Simulation summary

- H1 Hf1 I1 Se1 in #160: r2SCAN+D3(BJ) calculated electronic band gap 2.07 eV
- Ca2 Ge3 Pd6 in #157, neutral vacancy on the palladium sublattice (10-fold site), 33 atoms per supercell: PBEsol electronic density of states near the Fermi level (within about 0.4 eV) 0.480 states/eV per atom
- Ge3 Y5 in #193, germanium-site tin, 1 of 12 replaced: MS-B86bl electronic density of states near the Fermi level (within about 0.4 eV) 0.570 states/eV per atom
- Al1 Ga1 Mn1 O4 in #63, neutral vacancy on the aluminum sublattice, 28 atoms per supercell: r2SCAN+rVV10 (remark: not the ground state) net magnetic moment of the simulation cell (spin only) 17 μ_B, max. atomic spin moment m_s 3.832 μ_B
- MnPdP in P-62m, neutral H interstitial, 27-atom cell, from the pure elements: r2SCAN (remark: doubtful) formation energy 0.84 eV
- A15 V3Si in Pm-3n, Cr substituting for V, 16.7% Cr: WC electronic density of states near the Fermi level (within about 0.4 eV) 1.145 states/eV per atom
- O4 Pt1 Sn1 in #12, nanosheet, 1-layer: LDA conduction band minimum below the vacuum level 5.70 eV
- Cl2 H1 La1 in #160, nanosheet, 1-layer: rev-vdW-DF2 calculated electronic band gap 4.06 eV
- Pt8Au in I4/mmm, neutral Pt vacancy (next to 2 Au and 10 Pt), 27-atom cell: r2SCAN average outward relaxation of the first-neighbor shell around the defect -0.059 angstrom, greatest distance moved by any host atom 0.114 angstrom
- Se8 Sn2 Ta1 Zr1 in #10, nanosheet, 1-layer: r2SCAN (remark: doubtful: it includes the strain energy of another functional's geometry) formation enthalpy -0.78 eV per atom
- Cl3 Li2 Tl1, (010)-cut slab, thickness ≈ 8 Å, indices referred to the ordered cell, Cs substituted for the outermost Tl: r2SCAN calculated min. direct gap 4.851 eV
- Al2 Cu1 Ni2 Ti1 in #38: PBEsol volume per atom 12.5 Å3/atom
- Hf3NbCN2 in Imm2, (010) surface, 11.3 Å film: r2SCAN+SOC (remark: doubtful: it includes the strain energy of another functional's geometry) surface energy σ 1.60 J/m²
- RbIrPoO6 in P312, (11-20) surface, 5.5 Å film: r2SCAN max. atomic spin moment m_s 0.301 μ_B
- Mn1 O3 Tm1 in #62, (001) slab, film 5.2 angstroms in thickness: PBEsol electronic density of states near the Fermi level (within about 0.2 eV) 2.011 states/eV per atom, spin polarization P close to the Fermi level -52.08 %
- Cl6 Hg1 Mn1 Rb2 in #148: PBEsol (remark: not the ground state) formation enthalpy -1.35 eV per atom
- GaAl5As3Sb3 in Pm, Ti substituting for Al (site 2 of 5), 1 in 20: HSE06 calculated largest gap near E_F 1.252 eV, calculated highest occupied to lowest unoccupied eigenvalue gap 1.252 eV, net magnetic moment of the simulation cell (spin only) 1 μ_B, max. atomic spin moment m_s 0.907 μ_B
- Hf4 S4 Se1 Te3 in #1, tellurium-site antimony (site 3 of 3), 1 of 6 replaced: rev-vdW-DF2 (remark: doubtful: it relaxed to a cell whose proportions differ from the given one's by over 8%) electronic density of states near the Fermi level (within about 0.4 eV) 0.237 states/eV per atom
- Rh8 V1 in #139: PBEsol formation enthalpy -0.18 eV per atom
- C1 N3 Y8 in #166, yttrium-site hafnium (next to 3 N), 1 of 32 replaced: SevenNet-l3i5 (machine-learned potential) substitution energy 0.07 eV
- Co7 Nb3 Ti3 in #160: r2SCAN (remark: doubtful) unit-cell edge length a 4.834 angstrom, cell length c 25.98 angstrom
- Ag1 Mg1 Pd1 Zr1 in #216, neutral vacancy on the magnesium sublattice, 32 atoms per supercell: r2SCAN electronic density of states near the Fermi level (within about 0.4 eV) 0.665 states/eV per atom
- Ga1 Ni4 Ta1 in #12, (010) slab, film 15.5 angstroms in thickness: PBEsol work function Φ 4.75 eV
- alpha-MoB2 in P6/mmm, N substituting for B, 2.78% N: HSE06 electronic density of states near the Fermi level (within about 0.4 eV) 0.305 states/eV per atom
- Ca1 Co1 F4 in #88: HISS calculated electronic band gap 7.04 eV
- LaCoSb2 in P4/nmm, (100) surface, 8.7 Å film: PET-OMat-S (machine-learned potential) surface energy σ 0.69 J/m²
- Au2 Cu1 La4 Ru1 in #25: r2SCAN (remark: doubtful: two programs disagree under PBEsol) mean NN distance 2.859 angstrom, avg. distance from Cu to its 2 NNs 2.821 angstrom
- Ba1 Bi4 Mg2 Sr1 in #107, bismuth-site lead (site 2 of 3), 1 of 20 replaced: vdW-DF (remark: doubtful) net magnetic moment of the simulation cell (spin only) 0.428 μ_B, max. atomic spin moment m_s 0.038 μ_B
- Ni1 Pd2 Pt1 S8 in #12: HSE06+D3 mass density 5.263 g cm⁻³, mean NN distance 2.295 angstrom, unit-cell edge length a 11.81 angstrom, lattice parameter b 6.881 angstrom, cell length c 6.818 angstrom, cell angle beta (conventional cell) 124.5 °
- Ag1 Cl6 In1 K1 in #5, (100) slab, film 6.9 angstroms in thickness: LDA work function Φ 7.01 eV
- HfZrTi2N4 in R-3m, (11-20) surface, 7.8 Å film: r2SCAN electronic density of states near the Fermi level (within about 0.2 eV) 0.474 states/eV per atom
- Cd1 O2 Sn1 in #6, neutral vacancy on the oxygen sublattice (site 6 of 6), 24 atoms per supercell: r2SCAN+rVV10 average outward relaxation of the first-neighbor shell around the defect -0.261 angstrom, greatest distance moved by any host atom 0.283 angstrom